Formula	Case	Functional	Remark	Harmonic O-H stretch wavenumber [cm-1]	O-H bond length [Å]	Bader charge of H [e]
interstitial H in amorphous In-Ga-Sn-O with an In:Ga:Sn atomic ratio of 1:1:1	charge state q = +1, hydroxyl with r(O–Ga) = 2.12 Å, r(O–In) = 2.28, 2.28 Å and r(H···O) = 2.47 Å to the next O	r²SCAN	a learned potential made the glass; this method's wavenumbers just missed their lab check	3658	0.972	0.57
hydrogen interstitial defect in a-In-Sb-O, In/Sb = 5/1	charge state +1, OH group bound to In (2.09 Å) and Sb (2.13 Å) through O, H···O distance to the next O 1.79 Å	r²SCAN	a learned potential made the glass; this method's wavenumbers just missed their lab check	3218	0.991	0.63
hydrogen interstitial defect in a-In-Ti-O, In/Ti = 5/1	+1 charge state, OH with O bonded to In×3 (2.21/2.24/2.24 Å), d(H···O) = 1.69 Å to the next O	r²SCAN	a learned potential made the glass; this method's wavenumbers just missed their lab check	3040	1.000	0.62